Simulation summary

G₀W₀@r2SCAN run on Li3CaV3O3H9F23 in P3, trigonal, start: r²SCAN finished: lowest direct QP gap from one-shot GW starting from r2SCAN = 8.50 eV, lowest direct bandgap relative to the fundamental bandgap (one-shot GW from r2SCAN) = 0.00 eV
r2SCAN+U run on PtTiF4 in Pmma, orthorhombic finished: ΔHf = -2.6 eV per atom
r²SCAN run on rhombohedral LaNiO3 finished: D_calc = 7.24 g/cc, energy above the convex hull of competing phases = -65 meV atom⁻¹, cohesive energy = 5.91 eV per atom, total DOS at the Fermi energy = 0.12 per eV per atom [experiment: density = 7.212 g/cm³ (perovskite, from unit-cell volume)]
r²SCAN run on Ni6Ir in C2/c, monoclinic finished: net magnetic moment μ = 0.7 μB/atom
r²SCAN run on HfNbNi2 in R3m, rhombohedral finished: cell volume per atom = 15 Å³ per atom
r2SCAN+rVV10 run on W2S5 in C2/c, monoclinic finished: net magnetic moment μ = 0.0 μB/atom
r2SCAN+U run on FeTiO3F in P21, monoclinic finished: cell volume per atom = 11 Å³ per atom
r2SCAN+rVV10 run on CuMoTe2S6 in P21/m finished: ΔHf = -0.1 eV per atom
r2SCAN+rVV10 run on LiHg4SbTe3 in P-43m, cubic finished: cell volume per atom = 32 Å³ per atom
r²SCAN run on Nb2Mo2C3 in C2/m, monoclinic finished: D_calc = 8.10 g/cc, energy above the convex hull of competing phases = 41 meV atom⁻¹, cohesive energy = 7.10 eV per atom, total DOS at the Fermi energy = 0.47 per eV per atom
r²SCAN run on Y4Sc5Zr2Rh9B16 in R-3m, rhombohedral finished: cell volume per atom = 13 Å³ per atom
HSE run on Mn6UO12 in P-1 finished: computed band gap = 2.5 eV
r2SCAN+U run on InTiO3 in C2/m finished: cell volume per atom = 13 Å³ per atom
r2SCAN+rVV10 run on Au2P11 in C2/m, monoclinic, spin polarization neglected finished: ΔHf = 0.0 eV per atom
r²SCAN run on (001)-oriented Ca2HfRuO6 surface in Cc, monoclinic (remark: may be polar) finished: γ_surf = 1.4 J/m²
GGA-PBEsol run on Ca2NiCoN2 in Pmmm, orthorhombic finished: computed band gap = 0.0 eV
r²SCAN run on Cr4Te5 in I4/m, tetragonal finished: computed band gap = 0.0 eV
r2SCAN+U run on MgTi2O4 in I41/a, tetragonal finished: computed band gap = 1.0 eV
r2SCAN+rVV10 run on (KrF2)(ClF5) in P212121 finished: net magnetic moment μ = 0.0 μB/atom
r2SCAN+U run on CoO in C2221, orthorhombic finished: computed minimum direct energy gap = 2.97 eV
r²SCAN run on (110)-oriented PrTh3 surface in Pm-3m, cubic finished: electron work function = 3.0 eV
GGA-PBEsol run on YFeCuGe2 in P21/m, monoclinic finished: modulus of rigidity (G) = 61 GPa, Young's modulus (Y) = 157 GPa
r2SCAN+U run on Y3NiO6 in Pbam, orthorhombic finished: D_calc = 5.13 g/cc, energy above the convex hull of competing phases = 99 meV atom⁻¹
r²SCAN run on Cr3Mn3In2 in P4/mmm, tetragonal finished: D_calc = 7.16 g/cc, energy above the convex hull of competing phases = 15 meV atom⁻¹, cohesive energy = 3.13 eV per atom, total DOS at the Fermi energy = 0.32 per eV per atom